DFT results

triclinic In$_3$La$_2$SSe$_5$Y (P1) / SevenNet-l3i5 (machine-learned potential) / E$_{mix}$ (ref. La$_2$YIn$_3$S$_6$ and La$_2$YIn$_3$Se$_6$, both C2/m) -2.298 meV per atom
SeZr$_3$, slab model of the (110) surface, thickness of about 8 Å, with substitution of the outermost Zr by Ti / PBEsol / average distance from each atom to its closest neighbor 2.717 Å / thickness d from the bottommost to the topmost atom 5.621 Å / distance from a substituent to the closest unsubstituted atom of the slab 2.642 Å
SrGe2I6 (C2/m) / rev-vdW-DF2 / ΔE$_f$ -1.09 eV/atom
tetragonal GeV$_7$(100) surface (I4/mmm), 6.3-Å-thick slab / vdW-DF2 / density of states within about 0.2 eV of the Fermi energy 1.622 states/eV per atom